Computed values

tetragonal MgAg₂SiSe₄ (No. 121) by DFT-HSE06 (remark: doubtful) -> computed band gap 0.4 eV
cubic ZrPd₃ (No. 221) by DFT-PBEsol -> computed band gap 0.0 eV
CdIn2PbO6 (R3) by DSH -> computed band gap 2.4 eV
Cd2SnO4 (Pbam) by DD-r2SCANH -> computed band gap 2.8 eV
MnP-type NiGe, ε_[010] = -1.5%, uniaxial by r2SCAN+rVV10 -> computed band gap 0.0 eV
triclinic Cs₂ScInI₄Br₂ (No. 2) by DFT-HSE06 -> computed band gap 2.9 eV
orthorhombic ZnPSe (No. 31) by DFT-HSE06 -> computed band gap 0.0 eV
trigonal CsYTe₂ (No. 164) by AM05 -> computed band gap 1.3 eV
hexagonal TaW₂NbP₄ (No. 187) by mBEEF -> computed band gap 0.0 eV
cubic NbFe₂In (No. 225), (110)-plane biaxial strain: +1% by DFT-HSE06 -> computed band gap 1.3 eV
tetragonal BaCu₂P₄ (No. 139) by r2SCAN+SOC -> computed band gap 0.0 eV
HfGeO4 (I41/a), -1.2% uniaxial strain along [100] by DFT-HSE06 -> computed band gap 6.2 eV